Simulation summary

Q: What does CCSD(T)//ωB97X-D3(BJ) give for gaseous Zr(allyl)Cl3 (name: (allyl)trichlorozirconium) (remark: not checked against measurements)?
A: The vertical IP is 9.14 eV, the adiabatic ionization potential is 8.51 eV, the vertical electron affinity EA_v is 0.99 eV, the EA_ad is 1.61 eV and the anion vertical electron detachment energy (VEDE) is 2.05 eV.

Q: What does r2SCAN-D4//ωB97X-D3(BJ) give for gaseous FeOCl2 (name: dichlorooxoiron) (remark: not checked against measurements; this method's vertical and adiabatic electronic energies are in an impossible order, so at least one is poor)?
A: The vertical IP is 10.35 eV and the adiabatic IP (cation undergoes rearrangement) is 10.49 eV.

Task: estimate the PBE0-D3(BJ)//ωB97X-D3(BJ) result for gaseous Cr(CO)4(PH3) (name: tetracarbonyl(phosphine)chromium) (remark: not checked against measurements; the double hybrid and the other functionals disagree).
Answer: vertical IP 7.62 eV

Task: estimate the PBE0-D3(BJ)//ωB97X-D3(BJ) result for gaseous Y(OEt)3 (name: triethoxoyttrium) (remark: not checked against measurements).
Answer: vertical IP 8.57 eV, adiabatic ionization potential 8.29 eV, vertical electron affinity EA_v 0.34 eV, EA_ad 0.55 eV and anion vertical electron detachment energy (VEDE) 0.73 eV

Task: estimate the B2GP-PLYP-D3(BJ)//ωB97X-D3(BJ) result for gaseous Ti(SiMe3)(OMe)3 (name: trimethoxo(trimethylsilyl)titanium) (remark: not checked against measurements).
Answer: vertical IP 7.45 eV, adiabatic IP (cation undergoes rearrangement) 5.44 eV, EA_ad 0.37 eV and anion vertical electron detachment energy (VEDE) 1.24 eV

Task: estimate the CCSD(T)//ωB97X-D3(BJ) result for gaseous Y(NH2)(NMe2)2 (name: amidobis(dimethylamido)yttrium) (remark: not checked against measurements).
Answer: vertical IP 7.59 eV, adiabatic ionization potential 7.07 eV, EA_ad 0.42 eV and anion vertical electron detachment energy (VEDE) 0.68 eV

Task: estimate the B2GP-PLYP-D3(BJ)//ωB97X-D3(BJ) result for gaseous La(OAc)3 (name: tris(acetato)lanthanum) (remark: not checked against measurements; an electronic state is unsure).
Answer: vertical IP 10.76 eV

Q: What does r2SCAN-D4//ωB97X-D3(BJ) give for gaseous AsMe2(SiMe3) (name: dimethyl(trimethylsilyl)arsine) (remark: not checked against measurements)?
A: The vertical IP is 7.86 eV and the adiabatic ionization potential is 7.19 eV.

Task: estimate the r2SCAN-D4//ωB97X-D3(BJ) result for gaseous RhBr2 (name: rhodium dibromide) (remark: not checked against measurements; this method's vertical and adiabatic electronic energies are in an impossible order, so at least one is poor).
Answer: vertical IP 9.23 eV

Q: What does PBE0-D3(BJ)//ωB97X-D3(BJ) give for gaseous InCl2(hfac) (name: dichloro(hexafluoroacetylacetonato)indium) (remark: not checked against measurements)?
A: The vertical IP is 10.45 eV, the adiabatic ionization potential is 9.79 eV, the vertical electron affinity EA_v is 2.03 eV, the EA_ad is 2.65 eV and the anion vertical electron detachment energy (VEDE) is 3.23 eV.

Task: estimate the r2SCAN-D4//ωB97X-D3(BJ) result for gaseous TiCl3(dmp) (name: trichloro(3-dimethylaminopropyl)titanium) (remark: not checked against measurements).
Answer: vertical IP 8.93 eV, vertical electron affinity EA_v 1.15 eV, EA_ad 1.65 eV and anion vertical electron detachment energy (VEDE) 1.93 eV

Q: What does ωB97M-V//ωB97X-D3(BJ) give for gaseous Ti(SiH3)(NMe2)3 (name: tris(dimethylamido)(silyl)titanium) (remark: not checked against measurements)?
A: The vertical IP is 8.01 eV, the adiabatic IP (cation undergoes rearrangement) is 5.86 eV, the EA_ad is 0.95 eV and the anion vertical electron detachment energy (VEDE) is 1.58 eV.

Q: What does CCSD(T)//ωB97X-D3(BJ) give for gaseous SnH(OMe)3 (name: hydridotrimethoxotin) (remark: not checked against measurements)?
A: The vertical IP is 10.16 eV, the adiabatic ionization potential is 9.35 eV, the EA_ad is 0.62 eV and the anion vertical electron detachment energy (VEDE) is 2.27 eV.

Q: What does PBE0-D3(BJ)//ωB97X-D3(BJ) give for gaseous VCl3(NiPr2) (name: trichloro(diisopropylamido)vanadium) (remark: not checked against measurements)?
A: The vertical IP is 8.27 eV, the vertical electron affinity EA_v is 2.26 eV, the EA_ad is 2.78 eV and the anion vertical electron detachment energy (VEDE) is 3.11 eV.

Q: What does PBE0-D3(BJ)//ωB97X-D3(BJ) give for gaseous Pt(CO)2(py) (name: dicarbonyl(pyridine)platinum) (remark: not checked against measurements)?
A: The vertical IP is 7.91 eV, the adiabatic ionization potential is 7.01 eV, the vertical electron affinity EA_v is 0.40 eV, the AEA (anion consists of loosely bound fragments) is 0.81 eV and the vertical detachment energy of the anion (weakly bound fragments) is 1.52 eV.

Task: estimate the CCSD(T)//ωB97X-D3(BJ) result for gaseous ScPhCl2 (name: dichloro(phenyl)scandium) (remark: not checked against measurements).
Answer: vertical IP 9.71 eV, adiabatic IP (cation undergoes rearrangement) 8.09 eV, vertical electron affinity EA_v 0.91 eV, electron affinity (adiabatic, anion rearranged) 1.38 eV and VDE of the rearranged anion 1.68 eV

Q: What does ωB97M-V//ωB97X-D3(BJ) give for gaseous SbH2(OtBu) (name: (tert-butoxo)dihydridoantimony) (remark: not checked against measurements)?
A: The vertical IP is 9.44 eV, the EA_ad is 0.09 eV and the anion vertical electron detachment energy (VEDE) is 1.64 eV.

Task: estimate the r2SCAN-D4//ωB97X-D3(BJ) result for gaseous TeH(NiPr2) (name: (diisopropylamido)hydridotellurium) (remark: not checked against measurements).
Answer: vertical IP 7.77 eV, AEA (anion consists of loosely bound fragments) 1.03 eV and vertical detachment energy of the anion (weakly bound fragments) 2.27 eV